Simulation summary

[DD-PBE0 on HSE06 geometries] α-alumina, H(i)-H(i), charge +1, spin 1/2, about C1 symmetry, nucleus: H with 1 H at 1.14 Å, part of the defect and with the most spin (remark: this charge is never the stable one): ¹H isotropic hyperfine coupling constant = 1211 MHz, ¹H anisotropic hyperfine constant b (A∥ = a + 2b) = 9.86 MHz, integrated spin magnetization in the atom's Voronoi volume = 0.489 electrons
[PBEsol] diffusion of the pair of substitutional Cl and a vacancy on Ni sites in bulk CsCl-type NiAl (remark: not checked against measurements): migration energy (Em) = 2.79 eV
[r2SCAN] copper dialuminide (CuAl2) in I4/mcm, titanium diffusing by the vacancy mechanism, replacing aluminum, with an aluminum-site vacancy as its partner (remark: not checked against measurements): binding energy of the solute–vacancy pair (positive values mean binding) = 0.79 eV
[one-shot HSE06 on r2SCAN+rVV10 orbitals and geometries] a free-standing (110) film of 8 cation layers cut from cubic (fluorite, Fm-3m) CeO2, with 2 H2O taken up on each face per 42 Å² cell (remark: not checked against measurements; sensitive to the arrangement of H; one-shot gaps come out too wide in this compound; the k-mesh can miss a band edge): bulk-referenced electron affinity (average of the two surfaces) = 1.86 eV
[rev-vdW-DF2//r2SCAN+rVV10] amorphous SiO2 with 4.1 OH per 100 Å² of surface, reaction [C5H13O2Si]* + Mo(PhEt)2 → [C5H13O2Si]Mo(PhEt)* + PhEt (Mo(PhEt)2 = bis(ethylbenzene)molybdenum) at a full inhibitor layer of trimethoxy(propyl)silane (bound by Si(nPr)(OMe)3 + H* → SiC5H13O2* + CH4O; 2.8 per nm²), slab cell with a surface area of 1.45 nm² (remark: not checked against measurements; one patch of a glass that a learned potential made; the slab has a lower form): reaction energy between isolated reactants and isolated products = 1.94 eV
[r2SCAN on r2SCAN+rVV10 geometries] vacancy of oxygen at the 180-degree domain wall on (010) in polar orthorhombic (Pca21) Hf0.5Zr0.5O2, X2^- mode keeps its sign across the DW, polar layers unshifted, [001] layered cation ordering, q = +2, O_3c site at (0.25, 0.75, 0.25) in the nonpolar reference cell, 1 defect/53 Å² of DW, DW motion by O shifts inside the cation tetrahedra (remark: not checked against measurements; the wall slides freely from some places; uncorrected for its images' field, which can attract the wall): overall activation energy for the domain wall to cross the defect, easier direction = 0.660 eV, overall barrier to wall passage through the defect, higher-barrier direction = 0.673 eV
[rev-vdW-DF2 with spin-orbit coupling] 5-layer WSe2 with AbA BaB AbA BaB AbA stacking, atomic planes listed from the bottom, A/B/C for anions and a/b/c for cations (remark: not checked against measurements): zone-center VBM energy with the top-side vacuum level set to zero = -5.039 eV, layer-projected weight of the valence band maximum (VBM) on layer 1 from the bottom = 5 %, layer-projected weight of the valence band maximum (VBM) on layer 2 from the bottom = 26 %, layer-projected weight of the valence band maximum (VBM) on layer 3 from the bottom = 38 %, layer-projected weight of the valence band maximum (VBM) on layer 4 from the bottom = 26 %, layer-projected weight of the valence band maximum (VBM) on layer 5 from the bottom = 5 %
[r2SCAN on HSE06 geometries] InGaZnO4 in P2/m, Re on Ga's site, Ga and Zn ordered in rows, charge +3, spin 1/2, about Cs symmetry: total spin population on the Ga atoms = 0.01 electrons, total spin population on the In atoms = 0.01 electrons, total spin population on the O atoms = 0.31 electrons, total spin population on the Re atoms = 0.66 electrons, total spin population on the Zn atoms = 0.00 electrons
[rev-vdW-DF2] SiCH3 adsorbed on Co/Si-terminated CoSi2(110): d_min(Si–Co), adsorbate Si to surface Co = 2.58 Å, nearest-neighbour distance from adsorbate Si to surface Si = 2.60 Å, intra-adsorbate C–H bond length = 1.10 Å, intra-adsorbate C–Si bond length = 1.89 Å
[detailed balance with unit sticking on RPBE//rev-vdW-DF2] adsorbed MoOBr3 on Mo(111) (remark: the same calculation in rev-vdW-DF2 missed its lab check on binding energies; some starts fell apart, so it may be short-lived): log10 of the desorption rate constant in s⁻¹ at 200 °C = -20.9, log10 of the desorption rate constant in s⁻¹ at 300 °C = -14.0, log10 of the desorption rate constant in s⁻¹ at 400 °C = -9.2
[PBEsol] AlN in the flat-layer P6_3/mmc-type hexagonal structure (planarity imposed), with Mg on 12.5% and Zr on 12.5% of cation sites, no applied stress, one SQS realization with cell contents Al36Mg6Zr6N48 (remark: not checked against measurements): lattice constant a = 3.392 Å, lattice constant c = 4.264 Å
[HSE06 on r2SCAN geometries] amorphous InGaO_x (In/Ga = 3/1), O vacancy (charge +1; the missing O was bonded to 4 In; nearest metals In at 2.2 Å, In at 2.3 Å, In at 2.3 Å, In at 2.4 Å and In at 3.6 Å) (remark: not checked against measurements; a learned potential made the glass; it may ionize in a larger cell; this form is never the stable one in HSE06): overall ESR hyperfine broadening from In, Ga and H nuclei (standard deviation σ) = 136.8 mT, square root of the second central moment of the full EPR spectrum due to In, Ga and H hyperfine interactions without the nucleus contributing most = 88.9 mT, spin PR (fraction of the ~180-atom supercell) = 0.117
[r2SCAN] an extra La atom in amorphous Al2SiO5, charge +1, mean over cells' lowest sites (remark: a learned potential made the glass): QTAIM charge of La = 2.25 e, total spin moment M_tot = 0 μB
[r2SCAN on r2SCAN+rVV10 geometries] BSG dielectric containing four boron atoms per 15 silicon atoms (represented by Si30B8O72), reaction B-O + H2O → B-OH + H-O of one molecule with one B-O bond, one typical site, d(B–O) = 1.36 Å, ∠B–O–Si = 125°, attacked B coordination 3 O, leaving O coordination 1 B + 1 Si (remark: the same calculation in r2SCAN+rVV10 missed its lab check on reaction energies; the glass is a bond-switching model): overall reaction energy from the free gas molecule and guest-free glass to the product (negative if downhill) = 0.00 eV
[r2SCAN+rVV10] free-standing (110) film of 16 cation layers cut from zinc blende (F-43m) AlN, indexed with a = 4.4 Å, b = 4.4 Å, c = 4.4 Å, no adsorbates (remark: not checked against measurements): average nearest-neighbour bond length in cation plane 1 counted inwards from the surface (mean of upper and lower faces) = 1.801 Å, average nearest-neighbour bond length in cation plane 2 counted inwards from the surface (mean of upper and lower faces) = 1.885 Å, average nearest-neighbour bond length in cation plane 3 counted inwards from the surface (mean of upper and lower faces) = 1.894 Å, average nearest-neighbour bond length in cation plane 4 counted inwards from the surface (mean of upper and lower faces) = 1.889 Å, average nearest-neighbour bond length in cation plane 5 counted inwards from the surface (mean of upper and lower faces) = 1.889 Å, average nearest-neighbour bond length in cation plane 6 counted inwards from the surface (mean of upper and lower faces) = 1.889 Å
[optB88-vdW//rev-vdW-DF2] dissociation of adsorbed H2 into 2 adsorbed H atoms on Ir(111) at a Zn precoverage of 15.5 nm⁻², lateral cell area: 1.03 nm² (remark: the same calculation in rev-vdW-DF2 missed its lab check on clean surfaces' barriers; only an estimate, as no saddle converged; the clean surface's value is doubtful; it binds differently on the clean surface): change in apparent activation energy relative to the clean surface, both measured from the gas phase = 1.48 eV
[transition-state theory on HSE06-D3(BJ)//r2SCAN+rVV10] a-Si3N4 slab terminated by NH2 (4.3 nm⁻²) and NH (4.3 nm⁻²), reaction N-H* + SiMe(NMe2)3 → N-SiMe(NMe2)2* + HNMe2 (SiMe(NMe2)3 = tris(dimethylamino)(methyl)silane), 1.16 nm² periodic slab, gas held at 10 Pa (remark: r2SCAN+rVV10 missed its lab check on sticking probabilities; its edge-sharing tetrahedra may be unusually reactive; one patch of a glass that a learned potential made; the slab has a lower form): Arrhenius activation energy at 250 °C, relative to the adsorbed state = 1.57 eV, base-10 logarithm of the unimolecular rate constant from the adsorbed state in s⁻¹ at 250 °C = -4.4, log10 of the back-reaction rate constant in s⁻¹ at 250 °C = -8.0, lg of the reactive collision probability at the surface at 250 °C = -15.4
[rev-vdW-DF2] adsorbed Rh(CH2CHCH2)2(CH2CHCH) on Rh(211) (remark: this method missed its lab check): formation energy referenced to solid Rh and gas-phase CH4 and H2 = 6.13 eV
[rev-vdW-DF2] Ni/Si-terminated NiSi(111) with H in a subsurface interstitial position, axes b < a < c, 1.3 H atoms/nm², most stable site 2.15 to 4.3 Å deep (remark: this method missed its lab check on pure metals): dissolution energy of hydrogen (reference: 0.5 H2 gas, negative means exothermic) = 0.85 eV, energy relative to the H adatom = 1.48 eV
[HSE06] wurtzite gallium nitride, Sn(Ga)-V(Ga), total spin moment of 1 μB in the -1 charge state and 0 μB in the -2 charge state: configuration-coordinate difference ΔQ between the q = -1 and q = -2 equilibrium geometries = 1.65 amu^½ Å, max. atomic displacement, -1/-2 = 0.10 Å
[ωB97X-D3(BJ)] gaseous ZrClBr2, name: dibromochlorozirconium: zero-point vibrational energy (ZPVE) = 0.074 eV
[r2SCAN with half a core hole] amorphous phase of In-Ga-Zn-O with 5:1:6 cation stoichiometry, O atom (neighbours Ga at 1.97 Å (which has 5 O), Zn at 2.06 Å (5 O), In at 2.11 Å (5 O), In at 2.24 Å (6 O); 2.59 Å from the defect) at an O vacancy (charge 0; the missing O was bonded to 3 In and 1 Zn; nearest metals In at 1.5 Å, Zn at 1.8 Å, In at 2.3 Å, In at 2.9 Å and Zn at 3.3 Å) (remark: such values missed their lab check; a learned potential made the glass): E_onset(with defect) − E_onset(without defect) for the same atom's O K-edge absorption = -0.52 eV, O K-edge NEXAFS centroid shift referenced to the same atom without the defect = -0.27 eV
[r2SCAN-D4//ωB97X-D3(BJ)] dissociative electron ionisation of an isolated WF molecule (products: W, F⁺, 2 e⁻) (remark: not checked against measurements; a ground state's spin is unsure): thermochemical threshold at 0 K = 22.95 eV
[ωB97M-V//ωB97X-D3(BJ)] gas-phase dissociation tBuSH⁻ (in loosely held pieces) → CH3C(CH2)(CH3)SH + H⁻, parent molecule: tert-butanethiol (remark: not checked against measurements; the ion is at best metastable): energy of dissociation at 0 K = 3.00 eV